First-principles data

We ran LDA (VWN) on Ni<sub>2</sub>AuSn (space group F-43m, #216) and found that its density of states within about 0.2 eV of the Fermi level is 0.604 states/eV per atom and its mean Fermi velocity is 5.956 10⁵ m/s.
We ran HSE06 on Mg<sub>5</sub>ZnS<sub>2</sub>Te<sub>4</sub> (space group P3m1, #156) and found that its energy of formation is -1.07 eV per atom.